Calculated properties

Task: estimate the hybrid DFT (HSE06) result for PdTiZr (space group P4/nmm, no. 129).
Answer: elastic constant C33 170.2 GPa, elastic constant C44 69.76 GPa, VRH Poisson's ratio 0.323, vL (polycrystal) 5.330 km/s, shear sound speed (polycrystalline) 2.724 km/s and Debye temperature from elastic constants 347.3 K

Q: What does hybrid DFT (HSE06) give for AgLiNaAs (space group F-43m, no. 216) (remark: doubtful: it includes the strain energy of another functional's geometry)?
A: The formation enthalpy is -0.42 eV per atom.

Task: estimate the DFT (r2SCAN) result for CuLaP (space group P6_3/mmc, no. 194) (lattice fixed to that of LaRhP).
Answer: intraband plasma frequency ωp (isotropic average) 3.255 eV, free-carrier plasma energy in the ab plane 3.644 eV, Drude plasma frequency for light polarized along c 2.286 eV, ρ × λ (directional average) 15.78 10⁻¹⁶ Ω m², bulk resistivity × MFP, basal plane 13.36 10⁻¹⁶ Ω m² and out-of-plane (c-axis) ρλ product 24.75 10⁻¹⁶ Ω m²

Q: What does SCAN+rVV10 give for ordered Sc0.75In0.25N (space group Pmmm, no. 47) (under biaxial strain of -1.2% in the (010) plane)?
A: The strain energy is 5.611 meV per atom and the mean in-plane stress σ∥ (positive = tensile) is -5.919 GPa.

Task: estimate the hybrid DFT (HSE06) result for CrB-type TaB.
Answer: D(E) averaged from about 0.2 eV below to about 0.2 eV above EF 0.191 states/eV per atom and average vF 7.076 10⁵ m/s

Q: What does PET-OMat-S (machine-learned potential) give for SrAuSi3 (space group Fmm2)?
A: The maximum phonon frequency at Γ (simulation cell) is 344.7 cm-1.

Task: estimate the DFT (PBEsol) result for Mg5Ni (space group P4/mmm).
Answer: room-temperature resistivity 5.7 μΩ-cm

Task: estimate the AM05 result for ZnAuTi (space group P4mm, no. 99).
Answer: net spin moment 0.00 Bohr magnetons per atom